Simulation summary

Crystal & Functional & Shortest distance to an Cu atom at the most stable adsorption site [angstrom] & Vertical adatom height in the most favourable adsorption site, referenced to the clean surface's outermost atom [angstrom] & Atoms-in-molecules (AIM) charge at the lowest-energy site [e] & Magnitude of the adatom's Hirshfeld magnetic moment (spin only) at the lowest-energy site [μB] \\
\hline
isolated Au adatom on Cu(110) under 1.5% biaxial tensile strain & r2SCAN+rVV10 & 2.51 & 1.31 & -0.43 & 0.00 \\